* reaction of Ti(CH3)Cl3 with HI to form Ti(CH3)Cl2I and HCl in the gas phase: ωB97X-D3(BJ) Ti-I distance (new bond in the first product) 2.52 Å, Ti-I Mayer bond order (new bond in the first product) 1.22, Hirshfeld charge on the Ti in the first product 0.39 e, H-Cl distance (new bond in the second product) 1.28 Å, H-Cl Mayer bond order (new bond in the second product) 0.99